Calculated properties

r2SCAN meta-GGA gives Mn<sub>2</sub>FeAl [Imm2, orthorhombic] a net moment of 0.0 μB per atom.